Simulation summary

## MoTe2 in P-6m2, +3% biaxial strain in the (0001) plane
hybrid DFT (HSE06) results
theoretical band-gap energy: 1.11 eV
measured: unstrained MoTe2 (2H, P63/mmc): band gap 1.0 eV (indirect, bulk)

## AlGa3P3Sb in P3m1
HISS results
theoretical band-gap energy: 0.75 eV

## CGeSi in Imm2, uniaxial strain ε = +3% along [100]
DFT (r2SCAN) results
density of electronic states g(E) within roughly 0.2 eV on either side of the Fermi level: 0.015 states/eV per atom
strain energy per atom: 10.08 meV/atom
stress along the uniaxial loading direction (positive for tension): 7.500 GPa

## TiAu2 in I4/mmm
PBEsol+SOC results
magnetization M: 0.11 μB/atom

## YCuGa5 in P4/mmm
PET-OMat-S (machine-learned potential) results
remark: without LO-TO splitting
highest optical phonon frequency at Γ: 211 cm^-1

## BeCd4S5 in I-4, pressure: 2 GPa
WC results
cell volume per atom: 21.5 Å^3/atom

## TiSiC2 in P3m1
N12 results
B_0: 185 GPa

## Mg2Zn2S2SeTe in Pm
PET-OMat-S (machine-learned potential) results
Hill-averaged shear modulus G_H: 20.04 GPa
isotropic Young's modulus in the Voigt–Reuss–Hill (VRH) scheme: 53.16 GPa
frequency of the highest optical mode at Γ in the computed cell: 336.6 cm^-1
energy of mixing ΔE_mix (reference states: Zn4S2SeTe and Mg4S2SeTe, both in space group Pm): -3.626 meV/atom
ν_H: 0.326
polycrystalline P-wave velocity: 4.547 km s⁻¹